ωB97X-D3(BJ) gives gaseous Ge(dmae)2⁻ (doublet, rearranged, anion of: bis(2-dimethylaminoethoxo)germanium) (remark: the ion is at best metastable) a minimum Ge-O distance of 1.894 Å and a minimum Ge-N distance of 3.725 Å.